Computed values

At the r2SCAN+rVV10 level, TiTeS in P3m1 shows a cell volume per atom of 23.4 A^3/atom.